Calculated properties

We ran rev-vdW-DF2 on adsorbed BHN(C(CH3)(NCH3))(CH3) on the (0001) surface of cobalt and found that its closest B(ads)–Co(surf) contact is 1.94 Å, its closest H(ads)–Co(surf) contact is 1.74 Å, its closest N(ads)–Co(surf) contact is 1.95 Å, its closest C(ads)–Co(surf) contact is 1.99 Å, its length of the B–H bond in the adsorbed state is 1.29 Å and its length of the B–N bond in the adsorbed state is 1.46 Å.